First-principles data

| Formula | System | Method | Remark | Result |
|---|---|---|---|---|
| bare (100)-oriented copper surface | ordered monolayer of the thiol C7H8S (R-SH → RS* + ½ H2, R = benzyl), packing density 3.94 molecules/nm², 2 per supercell | r2SCAN+rVV10 on rev-vdW-DF2 geometries | not checked against measurements | work function of the bare surface 4.66 eV |
| non-polar orthorhombic (Pbcn) HfO2 with Si on 6.25% of the cation sites and Sn on 6.25% of the cation sites | stress-free, one quasi-random Hf28Si2Sn2O64 cell | r2SCAN+rVV10 | - | effective coordination number of oxygen 2.8; average bond length l_av of O 2.048 Å |
| aqueous cleavage of the Si-C bond of SiF3-CH=CH2 (a cluster model of a low-k film, as made or after a plasma) by F⁻ | extra explicit waters: 3, etchant: 1 M, mechanism: associative | DLPNO-CCSD(T)/CBS//B3LYP-D4 plus ωB97M-V/SMD solvation | this method missed its lab check | largest free energy barrier at 25 °C measured from the reactants or any preceding minimum 122.7 kJ/mol; log10 of the Eyring rate constant per bond (s⁻¹) at 25 °C and 1 M etchant -8.7 |
| cyclopentadienyl tris(dimethylamido)zirconium on clean Pd(111) | molecular adsorption, coverage 0.95 nm⁻² | vdW-DF2 | the same calculation in r2SCAN+rVV10 missed its lab check; may include a relaxation of the slab itself | adsorption energy (negative if bound) -1.49 eV |